Q: What does LDA give for wurtzite AlN with Zn on 4.17% of the cation sites and Hf on 4.17% of the cation sites (stress-free, one quasi-random Al44Zn2Hf2N48 cell, uniform polarization reversal through the layered hexagonal structure) (remark: the same calculation in r2SCAN+rVV10 missed its lab check; real films switch at far lower fields)?
A: The intrinsic coercive field from the path's steepest slope (forward) is 24.6 MV/cm and the intrinsic coercive field from the path's steepest slope (backward) is 24.4 MV/cm.

Task: estimate the r2SCAN+rVV10 result for P42/nmc tetragonal ZrO2, Er on 6.25% of cation sites, compensating O vacancies on 1.56% of O sites (in-plane lattice fixed to the polar phase's (111) plane at +2% biaxial strain, most stable orientation of this phase, one Zr30Er2O63 special quasirandom structure) (remark: not checked against measurements; the tetragonal cell is distorted, and is tetragonal only on average).
Answer: shortest edge of the pseudocubic cell 5.125 Å, middle edge of the pseudocubic cell 5.139 Å and longest edge of the pseudocubic cell 5.242 Å

Q: What does PBEsol on r2SCAN+rVV10 geometries give for the B–Sc pair replacing two host Ga atoms at the 180° domain wall lying in the (10-10) plane of wurtzite (P6_3mc) GaN (IDB* zigzag boundary, defect charge q = 0, at (0.333, 0.667, 0) and (-0.333, 0.333, -0.5) in units of the non-polar parent's lattice vectors, sheet density of one defect per 99 Å², wall translated with a flat profile) (remark: not checked against measurements)?
A: The highest overall climb for the wall to pass the defect (easier direction) is 3.505 eV, the highest overall climb for the wall to pass the defect (harder direction) is 3.576 eV and the barrier for the same area of wall without the defect is 3.305 eV.

Task: estimate the RPBE//rev-vdW-DF2 result for an adlayer of acac on Ni-terminated δ-Ni2Si(100) (axes b < a < c) (1.05 nm² cell, acac: acetylacetonate) (remark: not checked against measurements).
Answer: mean formation energy per adsorbate (1.0 per nm², against CH4(g), H2O(g) and H2(g)) 6.30 eV, mean formation energy per adsorbate (1.9 per nm², against CH4(g), H2O(g) and H2(g)) 6.28 eV, mean formation energy per adsorbate (2.9 per nm², against CH4(g), H2O(g) and H2(g)) 6.44 eV and mean formation energy per adsorbate (3.8 per nm², against CH4(g), H2O(g) and H2(g)) 6.84 eV

Q: What does r2SCAN+rVV10 give for atomic H adsorbed on Si0.5Ge0.5(100)-(2×1), with one Cl on each dimer atom (0.82/nm² coverage) (remark: one random arrangement of the alloy; a bond of the surface opens)?
A: The shortest bond from adsorbate H to surface Si is 1.49 Å.

Q: What does r2SCAN give for an In atom (bonded to 5 O; 3.65 Å from the defect) at an O vacancy (charge 0; the missing O was bonded to 3 In and 1 Zn; nearest metals Zn at 1.6 Å, In at 2.0 Å, In at 2.2 Å, In at 2.4 Å and In at 3.6 Å) in amorphous In-Ga-Zn oxide (In:Ga:Zn = 5:1:3) (remark: such values missed their lab check, which had only other elements; a learned potential made the glass; it may ionize in a larger cell)?
A: The quadrupole coupling C_Q of ¹¹⁵In is -349 MHz and the field-gradient asymmetry η is 0.45.

Task: estimate the RPBE result for AsGa [F-43m] (stretched along [100] with all other stress components relaxed to a constant 2 GPa hydrostatic tension, stress and strain in excess of their hydrostatic values).
Answer: true tensile stress (at 1% tensile strain) 0.68 GPa, true tensile stress (at 2.5% tensile strain) 1.72 GPa, true tensile stress (at 5% tensile strain) 3.48 GPa, true tensile stress (at 7.5% tensile strain) 5.21 GPa, true tensile stress (at 10% tensile strain) 6.86 GPa and true tensile stress (at 12.5% tensile strain) 8.38 GPa

Q: What does ωB97M-V/SMD//B3LYP-D4 with no outer waters give for [Ga(C3H2O4)(OH)(H2O)3](aq) (octahedral, singlet, ligand bound by 2 carboxyl O; ligand, in any protonation state: malonate)?
A: The Wiberg bond order from Ga to the ligand's carboxyl O is 0.46, the Wiberg bond order from Ga to hydroxide is 0.66 and the Wiberg bond order from Ga to water is 0.32.

Task: estimate the r2SCAN-D4//ωB97X-D3(BJ) result for fragmentation of a free Sr(O2CH) molecule into Sr⁺ + O2CH⁻ by inelastic electron scattering (remark: not checked against measurements).
Answer: thermochemical threshold energy at 0 K 7.02 eV

Q: What does PBE0-D3(BJ) on r2SCAN+rVV10 geometries give for the reaction Ti-O + HF → Ti-F + H-O of one molecule with one Ti-O bond in a-TiO2 (one site picked for a low-lying product, d(Ti–O) = 1.79 Å, ∠Ti–O–Ti = 138°, attacked Ti bound to 5 O, leaving O to 2 Ti) (remark: the same calculation in r2SCAN+rVV10 missed its lab check on reaction energies; a learned potential made the glass; other bonds change too; the search is unsure in glasses with a metal; the attacked bond doesn't fully break)?
A: The reaction energy (from the free gas and the empty glass, negative if favourable) is -1.25 eV.

Q: What does TASK give for a Si dangling bond (backed by one Ge, one O and one Si) with As in place of the Si near the interface of HfO2/SiO2 on Si0.75Ge0.25(001) strained to Si (0.6 Å into the Si0.75Ge0.25 from interface 1, the upper (001) face of Si0.75Ge0.25 against SiO2) (remark: one site in one model; the same calculation in HSE06 missed its lab check)?
A: The transition level above valence band of Si0.75Ge0.25 (0/-2) is 0.76 eV.

Q: What does PBEsol ΔSCF on r2SCAN geometries give for a C–C defect pair (C_S–C_S) in tungstenite (S2W) [P6_3/mmc] (2H polytype, at the measured lattice, charge 0, atom: W with 2 C at 2.03 Å and 4 S at 2.40 Å, 2.0 Å from the defect) (remark: such values missed their lab check, which had only other elements)?
A: The core-level W 4f binding-energy shift (relative to the perfect crystal) is -0.45 eV.

Task: estimate the r2SCAN result for an In atom (neighbours O at 2.04, 2.14, 2.15, 2.33 and 2.38 Å; nearest metal Ga at 3.22 Å; 4.68 Å from the defect) at interstitial H (charge 0; as H on metal; nearest metals In at 1.9 Å, Ga at 2.5 Å, In at 3.0 Å, Zn at 3.2 Å and In at 3.3 Å) in amorphous In-Ga-Zn oxide (In:Ga:Zn = 2:1:1) (remark: a learned potential made the glass; the structure isn't a minimum in HSE06; this method's Ga and In couplings were 30 to 70% too small in two measured radicals; the isotropic part lacks core polarization; this form is never the stable one in HSE06).
Answer: isotropic ¹¹⁵In hyperfine coupling -65.8 MHz, principal ¹¹⁵In hyperfine value (smallest in size) -64.2 MHz, principal ¹¹⁵In hyperfine value (middle in size) -66.3 MHz and principal ¹¹⁵In hyperfine value (largest in size) -66.8 MHz

Q: What does r2SCAN give for an O atom (bonded to 1 In, 1 Ga and 1 Zn; to 2 In, 1 Ga and 1 Zn without the defect; 2.63 Å from the defect) at an O vacancy holding two H (charge +2; as one H on metal and a hydroxyl; the missing O was bonded to 2 In and 2 Zn; nearest metals Zn at 1.9 Å, Zn at 2.0 Å, In at 2.3 Å, In at 2.7 Å and Ga at 3.5 Å) in low-density amorphous InGaZnO4 (5.24 g/cm³) (remark: such values missed their lab check; a learned potential made the glass)?
A: The quadrupole coupling C_Q of ¹⁷O is 3.88 MHz and the field-gradient asymmetry η is 0.76.

Task: estimate the r2SCAN+rVV10//rev-vdW-DF2 result for the reaction NH3* + Br* → NH2* + HBr* on Si-terminated TiSi(210) (axes b < c < a) (remark: the same calculation in rev-vdW-DF2 missed its lab check).
Answer: activation barrier from the separately adsorbed reactants 1.90 eV

Task: estimate the r2SCAN+rVV10 result for monolayer WSe2 on a polar monolayer of α-In2Se3-type In2S3 (2×2 on √3×√3 cells, rotated by 30°, the polar layer strained to fit, the polar layer's dipole away from WSe2, which lies on its sixfold side) (remark: not checked against measurements; rough, as the gap is nearly or fully closed).
Answer: valence band maximum relative to the vacuum above (at K in the supercell's folded zone) -5.348 eV, share of the valence band maximum on layer 1 from the bottom 0.00 %, share of the valence band maximum on layer 2 from the bottom 100 %, conduction band minimum relative to the vacuum above (at Γ in the supercell's folded zone) -5.330 eV, share of the conduction band minimum on layer 1 from the bottom 73 % and share of the conduction band minimum on layer 2 from the bottom 27 %

Q: What does r2SCAN + defect scattering theory give for off-center substitutional N at the Si site in MoSi2 [I4/mmm] (remark: not checked against measurements; only the initial slope, as a whole at.% may add far less; may not be converged with the cell's size)?
A: The residual resistivity in the dilute limit (averaged over directions) is 24.6 μΩ cm per at.%, the residual resistivity in the dilute limit (along a) is 28.1 μΩ cm per at.% and the residual resistivity in the dilute limit (along c) is 17.5 μΩ cm per at.%.

Q: What does PBE0-D3(BJ)/SMD//B3LYP-D4 give for Al–O bond cleavage in AlF2(H2O)-OAl(OH)2(H2O) (a cluster model of Al2O3) by F⁻ in aqueous solution (with 3 extra explicit water molecules and 1 M etchant, route where the new group first attaches to the metal) (remark: this method missed its lab check; includes the metal's uptake of water; the metal may hold too few waters; forms with a further bridge, which can be much lower, were left out)?
A: The Gibbs energy of the reactant complex relative to the separated reactants (25 °C) is -20.8 kJ/mol, the Gibbs energy of the first transition state relative to the separated reactants (Al-F forms and H transfer, 25 °C) is 13.5 kJ/mol, the Gibbs energy of the intermediate relative to the separated reactants (with the bond whole and a new group other than water on the metal, 25 °C) is -44.1 kJ/mol, the Gibbs energy of the second transition state relative to the separated reactants (Al-O breaks, 25 °C) is -10.9 kJ/mol and the Gibbs energy of the product complex relative to the separated reactants (25 °C) is -29.7 kJ/mol.

Task: estimate the r2SCAN+rVV10//rev-vdW-DF2 result for the Ru(10-15) slab with adsorbed Al(acac)(CH3) (acac: acetylacetonate) (remark: the same calculation in rev-vdW-DF2 missed its lab check; some starts fell apart, so it may be short-lived).
Answer: formation energy (against Al(s), CH4(g), H2O(g) and H2(g)) 1.25 eV

Task: estimate the LDA result for zinc blende AlN co-doped with 16.7% Sr and 16.7% Zr on the cation sites (fully relaxed, single Al32Sr8Zr8N48 SQS) (remark: not checked against measurements).
Answer: lattice constant a 4.611 Å

Q: What does r2SCAN give for wurtzite Zn0.67Mg0.33O doped with La (12.5% of cation sites), charge-compensated by cation vacancies (6.25% of cation sites) (fully relaxed, single Zn23Mg16La6O48 SQS) (remark: not checked against measurements)?
A: The longitudinal sound speed along c at open circuit is 5.93 km/s.

Task: estimate the DD-PBE0 result for an interstitial O2 molecule in amorphous In-Ga-Zn oxide (In:Ga:Zn = 3:1:2) (at a site beside a void where it rests at charge 0 as a triplet O2 molecule, with O bonded to Zn at 2.48 Å, and O bonded to In at 2.46 Å) (remark: a learned potential made the glass; not checked against measurements, and a related check on crystals missed; one site in one model).
Answer: effective correlation energy U 0.25 eV

Task: estimate the r2SCAN+rVV10 result for vacancy-compensated HfO2:Sr (space group Pca21, 6.25 at.% Sr on a cation basis, 3.12% of O sites empty, dopants filling neighboring cation planes ⊥ c in turn) (no applied stress or strain, modeled with a Hf30Sr2O62 cell).
Answer: density 10.067 g/cm³ and effective polar phonon frequency 291 cm-1

Task: estimate the LAK on r2SCAN geometries result for an In atom (bonded to 6 O; to 5 O without the defect; 2.37 Å from the defect) at interstitial H (charge -1; as a hydroxyl; nearest metals In at 2.4 Å, In at 2.5 Å, In at 2.6 Å, Ga at 2.8 Å and In at 3.1 Å) in amorphous In-Ga mixed oxide with a molar In-to-Ga ratio of 2:1 (remark: such values missed their lab check, which had only other elements; a learned potential made the glass; the structure isn't a minimum in HSE06; it may ionize in a larger cell; metals trap two of the electrons, and in HSE06 such forms are almost never as stable as charge +1).
Answer: quadrupole coupling C_Q of ¹¹⁵In 182 MHz

Q: What does r2SCAN+rVV10 give for wurtzite-structure Al0.67Sc0.33N with 16.7% of its cation sites occupied by La ((0001) film, biaxial strain ε = 0%, one quasi-random cation arrangement in an Al24Sc16La8N48 cell)?
A: The mean Bader charge of Al is 2.48 e, the mean Bader charge of Sc is 1.87 e, the mean Bader charge of La is 1.81 e and the mean Bader charge of N is -2.16 e.

Task: estimate the HSE06 result for one extra H2O molecule (intact or dissociated into two OH groups) in amorphous In-Ga-Zn-O (In:Ga:Zn = 1:3:2) (at a site beside a void where it rests at charge 0 as two hydroxyls, with O bonded to Ga at 1.94 Å, In at 2.32 Å, and O bonded to Ga at 1.89 Å, In at 2.17 Å, Fermi level at the conduction band minimum, against water vapour) (remark: a learned potential made the glass; not checked against measurements, and a related check on crystals missed; without dispersion; one site in one model).
Answer: formation energy (charge 0) -0.44 eV

Task: estimate the scalar-relativistic PBE0 result for an isolated He⁰–Rh⁰ atom pair (lowest electronic state found, classical scattering, repulsive part of the potential, vs. center-of-mass energy) (remark: not checked against measurements).
Answer: momentum-transfer cross section (at 100 eV) 1.50 Å², momentum-transfer cross section (at 300 eV) 0.789 Å², momentum-transfer cross section (at 1000 eV) 0.333 Å² and momentum-transfer cross section (at 3000 eV) 0.119 Å²

Task: estimate the r2SCAN+rVV10 result for (0001)-oriented wurtzite Zn0.67Mg0.33O between short-circuited titanium-terminated TiN(111) electrodes (8 cation layers thick, ordered alloy with zigzag minority-cation chains, rock-salt TiN strained to match the film, single domain) (remark: not checked against measurements; the electrode is strained by up to 6.1%; an interface reacted).
Answer: out-of-plane strain in the film's middle (relative to the bulk at the same in-plane lattice) 0.5 %

Task: estimate the HSE06 result for an O atom (bonded to 2 Si at 1.63 to 1.65 Å with an angle of 120°; 5.2 Å from the defect's centre; 1.9 Å into the Si from the interface) at interstitial H (charge 0; spin moment 1 μB; 0.4 Å into the Si from the interface) in a stack of Si4O5N2-on-silicon system with (001) substrate orientation (remark: one small model of the interface).
Answer: intrinsic-atomic-orbital (IAO) charge of O (ground state) -0.92 e

Task: estimate the RPBE result for diffusion of Ti-site Zn via Ti vacancies in NTi (path: the lowest for long-range travel) (remark: a rival form or path lies close; not checked against measurements).
Answer: lowest principal value of the saddle's elastic dipole less the ground state's orientation average (positive if it expands the crystal) 4.5 eV, middle principal value of the saddle's elastic dipole less the ground state's orientation average (positive if it expands the crystal) 10.1 eV and highest principal value of the saddle's elastic dipole less the ground state's orientation average (positive if it expands the crystal) 21.6 eV

Q: What does DD-r2SCAN give for interstitial C in monoclinic HfO2 [P21/c] (net spin 0 μB at charge 0 and 1 μB at charge -1, in a metastable form at charge -1) (remark: a lower electronic state was found; one charge is never the lowest (negative U); the host also self-traps holes; such barriers missed their lab check, and real ones can be far lower)?
A: The classical capture barrier from the configuration-coordinate curves (hole capture at charge -1) is 1.52 eV and the Marcus capture barrier (hole capture at charge -1) is 1.14 eV.

Task: estimate the r2SCAN result for an atom of phosphorus in place of silicon at the coincidence boundary between the Si-terminated (111) face of CoSi2 and (0001)-oriented β-Si3N4 (A = 0.49 nm² per solute, coincidence lattice of 4:1 surface meshes, azimuthal rotation 0°, Si3N4 strained by -1.2% and -1.2%) (remark: this method missed its lab check; an idealized interface, with no sites tried inside the Si3N4; the fracture surfaces are metastable).
Answer: Rice-Wang change in the work of separation per solute atom (negative if embrittling) (solute on the CoSi2 fracture surface) -0.92 eV and change in the work of separation per area (solute on the CoSi2 fracture surface) -0.30 J/m²